Simulation summary

compound & symmetry & system & functional & remark & result \\
\hline
bare AlN(10-10) surface & - & surface Al atom (bonded to 3 N, and to N of the adsorbate; level with the adsorbate-free surface's top heavy atom; one of 3 alike) beside the adsorbed product of the step Ti(NMe2)4 → Ti(NMe2)3* + NMe2*, coverage 1.08 per nm² & r2SCAN ΔSCF on r2SCAN+rVV10 geometries & its lab check passed, but had no case like this; its calibration, in a metal, may not carry over; the product may have lower forms & binding energy E_b of the aluminum 2p3/2 level with respect to the vacuum level of the surface without adsorbates (calibrated to one measured line) 77.90 eV \\
bare Al(111) surface & - & band of the symmetric C-H stretch of CH3 bonded to Si (2 modes per cell) at the reacting site after the step SiMe3* → SiMe2* + Me* (earlier: SiMe3(NMe2) dissociates at its bond to NMe2), 1.1 nm² cell & r2SCAN+rVV10 & the product may have lower forms & mean bond distance of the stretching bonds 1.096 Å; Cartesian interatomic force constant along the bond 29.7 eV/Å² \\
perovskite (SrZrO3)_8 cell with La occupying 2 of the Sr positions and 1 more left vacant & - & lowest arrangement found, stress-free, space group Pm, pseudocubic axes a ≤ b ≤ c, single domain at 0 K and fixed strain & r2SCAN+rVV10 with PBEsol's Born charges and ε∞ & not checked against measurements; the cell is polar, so this may be a frozen ferroelectric's response & differential permittivity along a averaged over fields from −1 to +1 MV/cm 35.3; ΔP_a at E = 1 MV/cm (stiffer polarity) 3.01 μC/cm²; energy storage density at 1 MV/cm along the a axis, in the stiffer sense 1.50 J/cm³; induced dipole moment per unit volume along a at 1 MV/cm (softer bias polarity) 3.07 μC/cm²; energy-storage density W at E = 1 MV/cm (E ∥ a, softer sense) 1.52 J/cm³ \\
GaF3 (bulk) & R-3c & etch reaction GaF3(s) + 2 Hdmae(g) → GaF(dmae)2(g) + 2 HF(g) (dmae = 2-dimethylaminoethoxide) & ωB97M-V//r2SCAN+rVV10 & only r2SCAN+rVV10 has a lab check's verdict & overall reaction energy per atom removed 1.33 eV \\
interfacial Ni in the Ir(111)/SiO2(0001) coincidence interface (crystalline SiO2, α-quartz structure, O-terminated) & - & one solute atom per 0.83 nm², matched at 13:4 surface cells, rotated by 13.9°, SiO2 strained by -0.4% and -0.4% & r2SCAN & not checked against measurements; an idealized interface, with no sites tried inside the SiO2; the partner has distorted; may depend strongly on the coverage & energy change on moving the solute from a substitutional site in bulk Ir to the most stable segregation site -1.31 eV \\
amorphous multicomponent oxide with In, Ga and Zn cations in a mole ratio of 2:1:2 & - & O atom (bonded to 1 In, 1 Ga and 1 Zn; 2.99 Å from the defect) at two interstitial H from a split H2 (charge 0; as one H on metal and a hydroxyl; the metals nearest to either H are Zn at 1.6 Å, In at 2.7 Å, In at 2.8 Å, Zn at 2.8 Å and In at 3.1 Å) & LAK on r2SCAN geometries & such values missed their lab check; a learned potential made the glass & ¹⁷O NMR quadrupolar coupling parameter C_Q 4.39 MHz \\
monoclinic ZrO2 & P21/c & F on O's site next to Y on Zr's site, charge -1, spin 1/2, on the O site with 3 Zr at a mean 2.09 Å, about C1 symmetry, nucleus: O with 4 Zr at 2.14 to 2.30 Å, 2.14 Å from the atom with the most spin & r2SCAN on HSE06 geometries & - & ¹⁷O NQCC 0.33 MHz; atomic spin population (Voronoi partitioning) 0.070 electrons \\
iridium & Fm-3m, #225 & random substitution of iridium by tungsten, 2.9 per 100 lattice sites & r2SCAN on PBEsol geometries & - & Fermi-level DOS per atom 0.83 states/(eV atom) \\
hydroxylated monoclinic HfO2(-111), with 2.3 terminal OH and 2.3 bridging OH per nm² & - & reaction O-W(NtBu)2(NMe2)* + H2O → O-W(NtBu)2(OH)* + HNMe2 (co-reactant's ligand exchange; following O-H* + W(NtBu)2(NMe2)2 → O-W(NtBu)2(NMe2)* + HNMe2; the grafted W is bonded to two O of the surface), 1.31 nm² cell & transition-state theory on ωB97M-V//r2SCAN+rVV10 & r2SCAN+rVV10 missed its lab check on barriers; a higher saddle may lie on the way; the barrier may be largely the molecule's release from another site & base-10 logarithm of the per-site rate (s⁻¹, per free site) of barrier crossing from the gas at 1 Torr and 300 °C -4.9; base-10 logarithm of the per-site rate (s⁻¹, per free site) of barrier crossing from the gas at 1 Torr and 400 °C -3.7; log10 of the surface reaction rate constant in s⁻¹, starting from the adsorbed state, at 100 °C -14.8; log10 of the surface reaction rate constant in s⁻¹, starting from the adsorbed state, at 200 °C -8.7; log10 of the surface reaction rate constant in s⁻¹, starting from the adsorbed state, at 300 °C -4.7; log10 of the surface reaction rate constant in s⁻¹, starting from the adsorbed state, at 400 °C -1.9 \\
elementary step Ru(acac)2(CO)2* → Ru(CH3C(O)CHC(CH2)O)(acac)(CO)2* + H* on Ru(10-15) with 10.6 B nm⁻² preadsorbed & - & 1.69 nm² cell, acac: acetylacetonate & r2SCAN+rVV10//rev-vdW-DF2 & the same calculation in rev-vdW-DF2 missed its lab check on clean surfaces' barriers; the surface itself rearranges; the search may have missed a lower arrangement of the layer & transition-state energy relative to the adsorbed reactant 0.42 eV \\
the gas-phase protolysis WClF5 + HCl → WCl2F4 + HF & - & - & transition-state theory with Eckart tunneling on r2SCAN-D4//ωB97X-D3(BJ) & the same calculation in ωB97M-V missed its lab check on rates & log10 k at 100 °C (high-pressure limit, k in cm³ molecule⁻¹ s⁻¹) -26.3; log10 k at 200 °C (high-pressure limit, k in cm³ molecule⁻¹ s⁻¹) -23.5; log10 k at 300 °C (high-pressure limit, k in cm³ molecule⁻¹ s⁻¹) -21.7; log10 k at 400 °C (high-pressure limit, k in cm³ molecule⁻¹ s⁻¹) -20.3 \\
WS2 (2H polytype, P63/mmc) containing 7.7×10²⁰ Fe atoms per cm³ on 4.17% of its W lattice sites & - & bulk layered crystal, periodic array of neutral dopants, at the undoped r2SCAN+rVV10 lattice, site symmetry -6m2, no spin-orbit coupling & r2SCAN on r2SCAN+rVV10 geometries & not checked against measurements; another form is close in energy, and other methods may prefer it; one dopant per cell can't show mixed charge states & no. of free carriers per dopant (host conduction or valence band) 0.00 \\
OH-terminated 4H-SiC(0001), one OH per outermost Si atom & - & ordered monolayer of the aminosilane C6H17NSi (O-H* + R-SiMe2(NMe2) → O-SiMe2R* + HNMe2, R = ethyl), 3.05 molecules per nm², 1 per cell & r2SCAN+rVV10 on rev-vdW-DF2 geometries & this kind of calculation missed its lab check; on the hexagonally stacked one of this polytype's two terraces; such changes were mostly too negative; the uncoated slab has two close forms, which differ in work function & change in work function after coating, taken as the vacuum-level step with band bending neglected -0.07 eV \\
product complex of the gas-phase oxygen transfer Rh(EtCp) + N2O → RhO(EtCp) + N2 & - & triplet & PBE0-D3(BJ)//ωB97X-D3(BJ) & not checked against measurements & enthalpy relative to the separated reactants at 298 K -230.2 kJ/mol \\
oxygen interstitial near the heterointerface of an amorphous Al2O3 film on amorphous In3GaZn2O8 & - & 3.6 Å into the amorphous Al2O3 from interface 1, bonded to 1 Al + 1 In + 1 O at charge +1, bonded to 3 Al at charge -2 & HSE06 & one site in one model; its depth differs with its charge & net spin moment, q = +1 1 Bohr magnetons; closest-neighbor bond length of the O atom, to another O, charge state +1 1.301 Å; IAO partial charge on O (charge state +1) -0.23 e; largest atomic Hirshfeld spin population, on O, charge state +1 0.52 Bohr magnetons \\
a Si vacancy near the interface of Hf0.5Zr0.5O2/SiO2 on Si(001) & - & 7.2 Å into the Si from interface 1, the upper (001) face of Si against SiO2, at a site bonded to 4 Si & TASK & one site in one model; a nearby site is lower; a lower state of another sort isn't counted; the same calculation in HSE06 missed its lab check & +1/0 trap level above the silicon valence band edge 0.02 eV \\
molybdenite (molybdenum disulphide) & P63/mmc, #194 & C_S, net spin 0 μB at charge 0 and 1 μB at charge -1 & HSE06 & such values missed their lab check & relaxation energy in charge state 0, from the equilibrium geometry of charge state -1 0.13 eV; Huang–Rhys factor S for relaxation in charge state 0 from the geometry of charge state -1 5.2; effective harmonic phonon energy of the q = 0 potential energy curve in the 0/-1 configuration coordinate diagram 24 meV; relaxation energy in charge state -1, from the equilibrium geometry of charge state 0 0.21 eV; Huang–Rhys factor S for relaxation in charge state -1 from the geometry of charge state 0 5.8; effective harmonic phonon energy of the q = -1 potential energy curve in the 0/-1 configuration coordinate diagram 36 meV \\
the aqueous cleavage of the Ge-Si bond of Ge(SiH3)3-SiH3 (a cluster model of SiGe) by OH⁻ with N(CH3)4⁺ & - & 3 further explicit waters, etchant at 1 mol/L, its parts already together, direct path with no adduct & r2SCAN-D4/SMD//B3LYP-D4 & this method missed its lab check & reactant-complex free energy at 25 °C, referenced to the free reactants 30.8 kJ/mol; G(intermediate) − G(separated reactants) at 25 °C (bond broken, new group on the center) 119.9 kJ/mol; ΔG‡(TS2, H transfer) measured from the separated reactants at 25 °C 117.2 kJ/mol; Gibbs free energy change from the separated reactants to the product complex at 25 °C 35.9 kJ/mol \\
cyclo[C(CH3)(NCH3)N(CH3)SiH](ads) → SiHC(CH3)(NCH3)2(ads) on Co(0001) & - & - & rev-vdW-DF2 & not checked against measurements & reaction energy E_rxn, non-interacting separate adsorbates 0.91 eV \\
reactant adduct in the vapor-phase ligand-exchange step HfF4 + SiCl(CH3)3 → HfClF3 + SiF(CH3)3 & - & singlet & PBE0-D3(BJ)//ωB97X-D3(BJ) & not checked against measurements & enthalpy relative to the separated reactants at 298 K -39.0 kJ/mol \\
a-In-Ga-O (cation ratio In:Ga = 2:1) & - & O atom (bonded to 1 In and 2 Ga at 1.86 to 2.01 Å), defect-free, quenched sample 6 & HSE06 on r2SCAN geometries & such values missed their lab check; a learned potential made the glass & ¹⁷O NMR quadrupolar coupling parameter C_Q 4.73 MHz \\
wurtzite gallium(III) nitride & - & H_i-Ca_Ga, charge +1, spin 1/2, about C1 symmetry, nucleus: Ca with 4 N at 2.20 to 2.28 Å, part of the defect, 2.28 Å from the atom with the most spin & r2SCAN on HSE06 geometries & the isotropic part lacks core polarization & ⁴³Ca Fermi contact coupling -6.58 MHz; anisotropic ⁴³Ca hyperfine constant b (A∥ = a + 2b) -3.98 MHz \\
SiH4 on the CH2CHCH2-modified NiSi2(111) slab (silicon termination, initial CH2CHCH2 surface density 5.2 per nm²) & - & 1.15 nm² cell & rev-vdW-DF2 & the surface itself rearranges; the layer has a lower arrangement that the search missed; the search may have missed a lower arrangement of the layer & q_ads (Bader) 0.01 e; ΔΦ_ads -0.01 eV; wavenumber of the stiffest harmonic adsorbate mode 2181 cm-1 \\
a Si dangling bond (backed by three O) near the interface of SiO2 on the polar faces of 4H-SiC & - & 4.6 Å into the amorphous SiO2 from interface 1, the Si face, (0001), of 4H-SiC against SiO2, total charge 0, reaction: Si-H + H2S → Si-SH + H2 & r2SCAN+rVV10 & one path at one site in one model; an end point may not be fully relaxed; not checked against measurements & energy of the reaction's starting structure, taking the isolated uncharged passivated site plus H2S in vacuum as zero -0.10 eV; energy of the activated complex (ref. charge-neutral passivated site alone and free H2S) 1.89 eV \\
hexagonal La2O3 & P-3m1 & Sr on La's site next to Y on La's site, charge -1, atom: O with 1 Y at 2.22 Å, 2 La at 2.33 to 2.42 Å and 1 Sr at 2.45 Å, 2.2 Å from the defect & PBEsol ΔSCF on r2SCAN geometries & such values missed their lab check & O 1s core-level shift relative to the same site in the perfect crystal -0.26 eV; O 1s core-level shift with respect to the site-averaged pristine bulk value -0.13 eV \\
2H-WSe2 (P63/mmc) with F on 6.25% of the Se sites (2.0×10²¹ cm⁻³) & - & bulk layered crystal, periodic array of neutral dopants, at the undoped r2SCAN+rVV10 lattice, site symmetry m, no spin-orbit coupling & TASK on r2SCAN+rVV10 geometries & not checked against measurements; another form is close in energy, and other methods may prefer it & proportion of the CBM wavefunction residing on F 1.5 %; exchange splitting of the conduction band minimum (minority minus majority spin) -0.046 eV \\
reaction Zr(CH3O)(MeCp)2* → Zr(CH3O)(MeCp)* + (MeCp)* on Si-terminated ZrSi2(021) (axes c < a < b) & - & - & RPBE//rev-vdW-DF2 & this method puts whole depositions too far uphill & reaction energy E_rxn, non-interacting separate adsorbates -0.44 eV \\
a-In-Ga-O (cation ratio In:Ga = 1:5) & - & O atom (bonded to 1 In and 2 Ga at 1.82 to 2.14 Å) (the lower in coupling of 2 such), defect-free, quenched sample 4 & HSE06 on r2SCAN geometries & such values missed their lab check; a learned potential made the glass & ¹⁷O NMR quadrupolar coupling parameter C_Q 4.67 MHz \\
molybdenum disilicide & I4/mmm, #139 & Zr_Si, rich limits set by the pure elements or spontaneous vacancies, ignoring other compounds & r2SCAN & not checked against measurements; may not be converged with the cell's size & solution energy of Zr under Mo-rich conditions, relative to bulk Zr 1.30 eV; solution energy of Zr under Si-rich conditions, relative to bulk Zr 2.01 eV \\
amorphous Si2N2O surface with 1.7 NH2/nm², 3.4 OH/nm² and 3.4 NH/nm² & - & etch step (*N)(*O)2Si(NH2) + HF(g) → (*N)(*O)SiF(NH2) + *OH (HF breaking the Si-O back bond), at the Si that starts bonded to O at 1.63, O at 1.64, N at 1.71 and N at 1.72 Å, whose 1.63 Å bond breaks, 1.18 nm² cell & r2SCAN+rVV10 & its edge-sharing tetrahedra may be unusually reactive; one patch of a glass that a learned potential made; one site of one small amorphous model; the surface is metastable, as it has a lower form & change in outward dipole moment per cell from the initial surface to the adsorbed products -0.12 e Å \\
a-In-Ga-O (cation ratio In:Ga = 3:1) & - & In atom (bonded to 6 O; to 5 O without the defect; 3.59 Å from the defect) at an O vacancy holding one H (charge +1; as H on metal; the missing O was bonded to 4 In; nearest metals In at 1.9 Å, In at 2.3 Å, In at 2.6 Å, In at 2.8 Å and In at 3.3 Å) & r2SCAN & such values missed their lab check, which had only other elements; a learned potential made the glass & nuclear quadrupole interaction constant C_Q(¹¹⁵In) 237 MHz; EFG asymmetry parameter η 0.36 \\
a-In-Zn-O (cation ratio In:Zn = 5:1) & - & In atom (bonded to 5 O at 2.10 to 2.30 Å), defect-free, quenched sample 7 & HSE06 on r2SCAN geometries & such values missed their lab check, which had only other elements; a learned potential made the glass & nuclear quadrupole interaction constant C_Q(¹¹⁵In) 193 MHz \\